Computed values

When GeSiZr4 (space group P4/nbm) ((1,1) superlattice) is calculated with HSE, the cell volume per atom is 20 Å^3/atom. We ran HSE on zirconium nickel gold silicide (ZrNiAuSi2) (space group I-4m2) and found that its cell volume per atom is 15 Å^3/atom. We ran r2SCANh on Ca2Cu2LaScSe6 (space group Pm) ((1,1) superlattice) and found that its calculated band gap is 1.4 eV. We ran PET-OMAD-S (machine-learned potential) on magnesium lanthanum carbide (MgLa2C2) (space group I4/mmm) and found that its cell volume per atom is 21 Å^3/atom.